First-principles data

polar orthorhombic (Pca21) HfO2 with Sr on 3.12% of the cation sites and compensating vacancies on 1.56% of the O sites, (001) film at +2% biaxial strain, one quasi-random Hf31SrO63 cell, uniform polarization reversal with the polar and spacer layers swapping roles; HSE06 on r2SCAN+rVV10 geometries; calculated band gap (at the transition state): 5.37 eV